Calculated properties

Calculations on the transition state for N diffusion into Ni/Si-terminated NiSi(010) (axes b < a < c, the most weakly bound atom of an adsorbed layer of 10.4 N atoms/nm² (6 per cell), with the others left on the surface, between its most stable site up to 2.15 Å deep and that 2.15 to 4.3 Å deep) with rev-vdW-DF2 (remark: a whole plane shifted sideways, so it may depend on the slab's size) yield a maximum displacement of a substrate atom due to all N atoms in the supercell of 1.05 Å and a N-induced host strain energy (supercell total for all N atoms) of 4.61 eV.
With harmonic transition-state theory on r2SCAN+rVV10//rev-vdW-DF2, we obtain for the reaction Al(CH3CH(CH2)CH3)2Cl* → Al(CH3CH(CH2)CH3)Cl* + CH3CH(CH2)CH3* on Al/Cu-terminated η2-CuAl(001) (axes b < c < a) (remark: the same calculation in rev-vdW-DF2 missed its lab check on barriers; no saddle was found on the path) a log10 of the forward rate coefficient in s⁻¹ at 200 °C of 11.8, a log10 of the forward rate coefficient in s⁻¹ at 300 °C of 12.2, a log10 of the forward rate coefficient in s⁻¹ at 400 °C of 12.5, a log10(k_rev/s⁻¹) at 300 °C, per site at unit coverages of 11.5 and a log₁₀ of the surface reaction probability per collision from the gas phase at 300 °C of 0.0.
With CCSD(T) with measured sublimation enthalpies and rev-vdW-DF2's formation energy of the solid, we obtain for the reaction MoOCl4(g) + 4 SiH2I2(g) → MoSi2(s) + SiCl4(g) + SiI2(g) + H2O(g) + 6 HI(g) an enthalpy of reaction at 298 K of -0.73 eV.
With rev-vdW-DF2, we obtain for C2H2 on the Al/Cu-terminated (101) facet of the θ phase of CuAl2 a d(C_ads–Al_surf), shortest of 1.98 Å, a d(C_ads–Cu_surf), shortest of 2.16 Å, a d_C–H of the adsorbed species of 1.10 Å and an adsorbate C–C bond length of 1.38 Å.
With RPBE//rev-vdW-DF2, we obtain for the reaction (CH3)2NNH2* → N(CH3)2* + NH2* on Rh(111) precovered with 1.3 hfac per nm² (1.57 nm² cell, hfac: hexafluoroacetylacetonate) a reaction barrier measured from the adsorbed reactant of 0.59 eV.
Calculations on the aqueous cleavage of the Si-C bond of Si(OH)3-CH3 (a cluster model of a low-k organosilicate) by HF2⁻ (4 further explicit waters, etchant at 1 mol/L, an alternative to the lowest path found, direct path with no adduct) with PBE0-D3(BJ)/SMD//B3LYP-D4 (remark: this method missed its lab check) yield a free energy of activation ΔG_act (25 °C, max. rise from reactants or any prior minimum) of 160.5 kJ/mol.
Calculations on a recoiling Sb atom in Sb2Te3 (tetradymite structure, bonded to 6 Te, 140-atom cell at 0 K, at r2SCAN+rVV10's lattice, kicked along [-1 0.39 0.61 0.14], 19° from pointing at a bonded neighbour, on a line that passes 1.0 Å from the Te atom 2.8 Å ahead, one trajectory after a recoil of 20.6 eV) with r2SCAN molecular dynamics yield a time to peak potential energy of 244.5 fs, a PKA displacement magnitude Δr at maximum E_pot of 3.44 Å, a minimum Sb–Sb pair separation r_min attained in the simulation box of 2.67 Å, a d_min(Sb–Te) reached in the cell of 1.97 Å and a minimum Te–Te pair separation r_min attained in the simulation box of 2.13 Å.
With r2SCAN+rVV10, we obtain for a surface Zr atom (bonded to 6 O, and to N of the adsorbate; 1.0 Å below the adsorbate-free surface's top heavy atom) beside the adsorbed product of the step O-H* + Zr(NEtMe)4 → O-Zr(NEtMe)3* + HNEtMe on ZrO2(001) (monoclinic, hydroxylated, bridging OH at 7.5 nm⁻²) (coverage 0.93 per nm²) (remark: the product may have lower forms) a minimum bond distance r_min(Zr–O) of 2.02 Å, a longest Zr–O bond length of 2.43 Å and a Zr–N bond length to the adsorbate of 2.57 Å.
With ωB97X-D3(BJ), we obtain for the product complex of the gas-phase ligand exchange MoO2Br2 + Ga(CH3)3 → MoO2(CH3)Br + Ga(CH3)2Br (singlet) a d(Ga–Br) for the bond formed by the reaction of 2.47 Å and a Mayer bond order (MBO) of the Ga–Br bond created during the reaction of 0.51.
Calculations on a substitutional F dopant in cubic diamond (carbon) (charge -2, C1 symmetry, atom: the defect's F, with 1 C as neighbours) with r2SCAN yield a single-atom spring constant k_max along the stiffest direction with all other atoms clamped of 56.1 eV/Å², a middle eigenvalue of the on-site force-constant matrix with all other atoms held fixed of 11.2 eV/Å² and a lowest eigenvalue of the single-atom Hessian (all other atoms frozen) of 8.20 eV/Å².
With r2SCAN, we obtain for B substituting for Si at the Σ5 (310)[001] symmetric tilt grain boundary in diamond-cubic Si (substituting for Si 3.6 Å from the boundary plane, charge 0, one solute atom per 0.94 nm²) (remark: not checked against measurements; a carrier is delocalized, so it depends on the cell's size) a dopant or impurity segregation energy, bulk Si substitutional site as zero (negative if trapped) of 0.07 eV.
With PBEsol ΔSCF on r2SCAN+rVV10 geometries, we obtain for a surface N atom (bonded to 5 Ti, and to B of the adsorbate; 0.1 Å below the adsorbate-free surface's top heavy atom) beside the adsorbed product of the step BH3 → BH2* + H* on clean TiN(100) (coverage 0.86 per nm²) (remark: its lab check passed, but had no case like this; the product may have lower forms) a N 1s core-level binding energy relative to EF (calibrated against one experimental peak) of 397.98 eV and a N 1s core-level shift with respect to the substrate line of 0.55 eV.
Calculations on an N atom (bonded to 4 Ga at 1.91 to 1.96 Å; 3.2 Å from the defect's centre; 1.6 Å into the GaN from the interface at the Ga face (0001) of GaN) at an N vacancy with added O (charge +1; 1.6 Å into the GaN from the interface at the Ga face (0001) of GaN) in a stack of fully strained Al0.25Ga0.75N on (0001) GaN with r2SCAN ΔSCF on HSE06 geometries (remark: atoms' shifts narrowly missed their lab check; one small model of the interface; the alloy is an ordered stand-in) yield a ΔEB(N 1s) with respect to the mean EB inside the GaN without the defect of 0.51 eV.
With optB88-vdW on rev-vdW-DF2 geometries, we obtain for an ordered monolayer of the thiol C6H5F9S (R-SH → RS* + H*, R = 1H,1H,2H,2H-perfluorohexyl, H* on a surface anion) on bare rutile SnO2(110) (2.33 molecules per nm², 1 per cell) (remark: not checked against measurements; sensitive to the slab's thickness) a reaction energy per molecule relative to the uncoated surface and gas-phase molecules (negative = favorable) of -2.62 eV.
Calculations on the reaction SiH3N(CH3)2* → SiH2N(CH3)2* + H* on Ni-terminated δ-Ni2Si(100) (axes b < a < c) precovered with 3.8 N(CH3)2 per nm² (1.05 nm² cell) with rev-vdW-DF2 (remark: this method missed its lab check on clean surfaces' barriers; the surface itself rearranges; the layer rearranges into a higher form than its reference, and a lower one may exist) yield a reaction barrier measured from the adsorbed reactant of 0.14 eV, a transition-state energy referenced to the vapour-phase reactant of -1.20 eV and an ETS(covered) − ETS(clean), both relative to the gas phase of 0.90 eV.
With r2SCAN+rVV10, we obtain for the reaction O-Mg(EtCp)* + O3 → O-Mg(EtCpO3)* (oxidant's insertion; following O-H* + Mg(EtCp)2 → O-Mg(EtCp)* + EtCpH; the grafted Mg is bonded to one O and one OH of the surface) on α-cristobalite SiO2(101) with 4.9 single silanols per nm² (1.63 nm² cell) a net Bader charge of the reacting Mg atom at the saddle point of 1.74 e.
Calculations on a complex of substitutional S on the O site and substitutional Be on the Ga site in monoclinic gallia (in its lowest form at each charge) with DD-r2SCAN (remark: not checked against measurements) yield a trace of the relaxation volume tensor for q = -1, EF at the VBM of 3.1 Å³, a relaxation volume at charge -1, Fermi level at the bottom of the conduction band of -4.1 Å³, a dE_f/dε_∥ ((001) biaxial strain, tension positive, charge state -1, EF = E_VBM) of 48 meV/% and a strain sensitivity of the charged-state formation energy at the VBM, q = -1, uniaxial tensile stress along [100], signed per unit tensile strain of 35 meV/%.
Calculations on the ligand transfer F* + AlCl(CH3)2 → Cl* + AlF(CH3)2, which hands Cl to a top Ni atom (originally bonded to 5 F) on (110) facet of NiF2 (1.20 nm² cell) with ωB97M-V//r2SCAN+rVV10 (remark: not checked against measurements; the ligand ends on another atom) yield an energy of reaction between the separated reactants and the separated products of -0.52 eV.
With DD-r2SCAN, we obtain for a complex of substitutional Ta on the Hf site and substitutional Sr on the Hf site in ordered Hf0.5Zr0.5O2 (Pc) (an ordered alloy, in its lowest form at each charge) (remark: the supercell may bias an open shell's anisotropy; not checked against measurements) a lowest principal value of the defect elastic dipole, q = -2, Fermi energy at the valence-band maximum (expansion positive) of 12.7 eV, an elastic dipole P_mid (intermediate eigenvalue, positive for outward expansion of the crystal), charge -2, EF = VBM of 20.7 eV and a maximum principal elastic dipole, charge -2, EF − E_VBM = 0 (positive for expansion) of 25.3 eV.
Calculations on the aqueous equilibrium [Au(C2H8N2)(H2O)2]³⁺ + C2H8N2 ⇌ [Au(C2H8N2)2]³⁺ + 2 H2O (ligand, in any protonation state: ethylenediamine) with ωB97M-V/SMD//B3LYP-D4 with 12 explicit outer waters plus a DLPNO-CCSD(T) correction found without them (remark: the same calculation in ωB97M-V/SMD missed its lab check; the method's mean absolute error on like measurements is 2.3 log units; a structure keeps a stray imaginary mode) yield a log₁₀ K_bind (25 °C) of 29.9.
With r2SCAN on r2SCAN+rVV10 geometries, we obtain for a Cl atom (bonded to B, and to Cu of the surface; one of 2 alike) of intact adsorbed BCl3 on bare Cu(100) surface (coverage 0.99 per nm²) a ground-state QTAIM charge of Cl of -0.67 e, a Bader atomic charge q(Cl) in the core-hole final state, hole charge counted of -0.06 e and a ΔN_Bader of the adsorbate (core-hole state minus ground state, overestimates charge transfer) of 0.58.
With r2SCAN+rVV10, we obtain for initially clean Al(100) after adsorption of 12.6 S atoms per nm² (1.27 nm² cell) (remark: a rebuilt layer, which a real surface needn't reach; this method missed its lab check on level shifts) an electronic work function of 5.20 eV and a change in work function from the unmodified surface of 0.78 eV.
Calculations on substitutional Tc on the In site in bixbyite indium sesquioxide (Ia-3) (charge +1, spin 3/2, on the In site with 6 O at a mean 2.18 Å, about S6 symmetry, nucleus: O with 1 Tc at 2.04 Å and 3 In at 2.19 to 2.27 Å, 2.04 Å from the atom with the most spin, mean of 6 alike) with r2SCAN on HSE06 geometries (remark: in a test radical the isotropic part was over 25% off the all-electron value) yield a ¹⁷O hyperfine coupling (Axx + Ayy + Azz)/3 of -3.04 MHz and an anisotropic ¹⁷O hyperfine coupling constant b (A∥ = a + 2b) of 1.84 MHz.
With ωB97M-V/C-PCM//B3LYP-D4, we obtain for the aqueous cleavage of the Si-Si bond of Si(SiH3)F2-SiH3 (a cluster model of silicon) by HO2⁻ (keeping its O-O bond) (3 further explicit waters, etchant at 1 mol/L, associative path) (remark: this method missed its lab check; the change with temperature is unreliable; another of the molecules may react from a side branch more easily) a lg(k/s⁻¹) per bond from Eyring theory at 80 °C and c(etchant) = 1 mol/L of 3.3.
Calculations on interstitial K in Al8SbAs7 (F-43m) (an ordered alloy) with HSE06 + a hydrogenic model with r2SCAN's band mass (remark: a lower state may be missing; this method missed its lab check) yield an E(1+/0) - E_VBM of 1.63 eV and an E_CBM - E(1+/0) of 0.03 eV.
With transition-state theory on PBEsol, we obtain for a single cobalt adatom at an A-type step, with its square microfacet, on Pd(111) (remark: the same calculation in r2SCAN+rVV10 missed its lab check on barriers; the adatom is metastable, as it's lower once it enters or rearranges the surface) a k_hop,down per path (T = 25 °C) of 53 s⁻¹, a k_hop,down per path (T = 100 °C) of 7700 s⁻¹, a k_hop,down per path (T = 250 °C) of 2.3e+06 s⁻¹ and a k_hop,down per path (T = 400 °C) of 5.3e+07 s⁻¹.
Calculations on the reaction Si-C + CH3OH → Si-OCH3 + H-C of one molecule with one Si-C bond in non-crystalline SiBCN with 8 atom % H (represented by Si28B24N54C8H10) (at one 1.81 Å bond picked as typical, with the attacked Si bonded to 2 N and 2 C, and the leaving C to 2 B and 2 Si at angles of 81°, 104° and 132° to the bond) with rev-vdW-DF2 on r2SCAN+rVV10 geometries (remark: barely checked against measurements; the glass is a bond-switching model; other bonds change too; this glass's gap and easiest reactions may be those of defects; probably about 0.2 eV too low, to judge by coupled cluster on molecules; the attacked bond doesn't fully break) yield a reaction barrier measured from the free molecule and the empty glass of 2.00 eV and a barrier height from the molecule's lowest-energy configuration adjacent to the bond of 2.78 eV.
With rev-vdW-DF2 with spin-orbit coupling, we obtain for MoS2, 6 layers, stacking AbA BcB AbA BcB CaC AbA (sites lettered from the bottom, anions in capitals) (remark: not checked against measurements) a fraction of the CBM state localized on layer 5 from the bottom of 6 % and a fraction of the CBM state localized on layer 6 from the bottom of 1 %.
With TASK on r2SCAN+rVV10 geometries, we obtain for the SrMoO3(001)/BaTiO3(001)/SrRuO3(001) stack, listed top to bottom, with both electrodes SrO-terminated and tetragonal P4mm BaTiO3, short-circuited (17 cation planes thick, ending in TiO2, cubic perovskite SrRuO3 and cubic perovskite SrMoO3 strained to fit the film, abrupt single-domain model, polarized away from the top interface, reached by spontaneous reversal from the opposite polarity) (remark: not checked against measurements; sensitive to the k-mesh; sensitive to spin; a band edge is near the Fermi level in r2SCAN+rVV10, so carriers may spill into the film) an Ez in the film (+z along the out-of-plane polarization) of -0.7 MV/cm.
With ωB97M-V/SMD//B3LYP-D4, we obtain for aqueous-phase Si–O bond scission by H3PO4 + H3O⁺ in the SiO2 model cluster Si(OH)2F-OSiH3 (3 further explicit waters, etchant at 1 mol/L, its parts already together, associative path) (remark: this method missed its lab check) a relative electronic energy of the product complex (separated reactants set to zero) of -38.5 kJ/mol.
Calculations on the reaction Si-N + HBr → Si-Br + H-N of one molecule with one Si-N bond in amorphous-phase Hf2Si2O5N2 (at one 1.78 Å bond picked for a low product and as typical, with the attacked Si bonded to 3 O and 1 N, and the leaving N to 3 Si at angles of 116° and 120° to the bond) with r2SCAN+rVV10 (remark: this method missed its lab check on reaction energies; a learned potential made the glass; the search is unsure in glasses with a metal; the molecule falls apart with next to no barrier) yield a reaction Gibbs energy at 25 °C and 1 bar partial pressure of each gas of 0.11 eV, a reaction Gibbs energy at 400 °C and 1 bar partial pressure of each gas of 0.74 eV and a reaction Gibbs energy at 900 °C and 1 bar partial pressure of each gas of 1.54 eV.
Calculations on the reaction SiH2Cl2* → SiHCl2* + H* on Ru/Si-terminated CsCl-type RuSi(110) precovered with 7.2 Cl per nm² (0.97 nm² cell) with harmonic transition-state theory on r2SCAN+rVV10//rev-vdW-DF2 (remark: the same calculation in rev-vdW-DF2 missed its lab check on clean surfaces' barriers; the layer rearranges into a higher form than its reference, and a lower one may exist; an adsorbed state may be short-lived; the surface itself rearranges) yield a log10(k_rev/s⁻¹) at 300 °C, per site at unit coverages of 9.4.